Simulation summary

According to PET-OMAD-S (machine-learned potential), stannite Cu2CdGeSe4 (I-42m) (-2.4% biaxial strain in the (001) plane) has a cell volume per atom of 22.2 Å^3/atom.
According to RPBE, NiCo4Ru5 (P4/mmm, No. 123) (remark: doubtful: it includes the strain energy of another functional's geometry) has a ΔEf of 0.37 eV per atom.
At the LDA level, Al4GaN5 (Imm2, No. 44) (remark: doubtful) shows a harmonic mean of the directional hole effective masses of 0.907 m0.
At the PBEsol level, HfY2SiO7 (Cm, No. 8) shows a cell volume per atom of 14.4 Å^3/atom.
At the PBE+U level, MnCoSr3O6 (R-3c, No. 167) shows a max. atomic spin moment ms of 4.170 Bohr magnetons.
At the PBEsol level, Zr2BiKO6 (Fm-3m, No. 225) shows a computed direct band gap of 0.872 eV.
According to r2SCAN, InCoNa2F7 (Ima2, No. 46) has a max. atomic spin moment ms of 2.770 Bohr magnetons.
At the PBEsol level, GaSb (Fm-3m, No. 225) (remark: doubtful) shows a relative total energy (R-3m phase taken as zero) of -124.4 meV/atom.